| formula | theory | remark | BE(Ti 2p3/2) relative to E_vac for interior atoms ~5 Å beneath the surface (single-line experimental calibration) [eV] |
|---|---|---|---|
| hydroxylated anatase TiO2 (001) facet with 4.7 singly coordinated OH groups per nm² | r²SCAN ΔSCF on r²SCAN+rVV10 geometries | the real surface's full reconstruction is left out; its calibration, in a metal, may not carry over | 463.50 |